DFT results

Q: What does DFT (PBE) give for a slab model of the (001) surface of ScN (scandium(III) nitride) (thickness ≈ 14 Å)?
A: The E_vac − E_CBM is 3.56 eV.

Task: estimate the DFT (PBEsol) result for a (110)-oriented surface of GdS (gadolinium monosulfide) (Fm-3m, cubic) (thickness t = 5.9 Å) (remark: not the ground state).
Answer: WF 2.76 eV

Task: estimate the DFT (PBE) result for a sheet of CrGaS2Br2 (Pmm2) (1 layer).
Answer: calculated electronic band gap 0.53 eV

Q: What does DFT-LDA give for a (110)-oriented surface of ZnPtY2 (P4/mmm, tetragonal) (thickness t = 12.6 Å)?
A: The electronic density of states near the Fermi level (within about 0.2 eV) is 0.695 states/eV per atom.

Task: estimate the r2SCAN+rVV10 result for a neutral vacant Pt site in Pt2HfSe6 (P-3m1, trigonal) (cell size N_atoms = 36).
Answer: electronic density of states near the Fermi level (within about 0.4 eV) 0.205 states/eV per atom

Q: What does DFT (PBEsol) give for Ga substituting for Co in CoAl2O4 (Fd-3m) (1 in 8) (remark: doubtful: the moment doesn't fit the electron count, so bands are partly filled on this k-mesh)?
A: The total spin moment per cell is 2.881 μ_B and the maximum local spin moment is 2.228 μ_B.

Q: What does DFT (PBE) give for Cs4SnPb3I12 (Pm) (remark: doubtful)?
A: The orientationally averaged effective hole mass (harmonic average) is 2.198 m_0.

Q: What does GLLB-SC give for ZnPS3 (C2/m)?
A: The CBM effective mass is 0.32 m_0.